Formula & Space group & System & Theory & Remark & Specific surface energy [J/m²] \\
\hline
Mg6 S5 Se1 & C2/m, monoclinic & (010) face, d$_{slab}$ = 11.1 Å & WC & doubtful: it includes the strain energy of another functional's geometry & 1.04 \\
Cs2 Na1 O4 V1 & P2$_{1}$/m, monoclinic & (010) face, d$_{slab}$ = 6.1 Å & vdW-DF-cx & doubtful: it includes the strain energy of another functional's geometry & 0.45 \\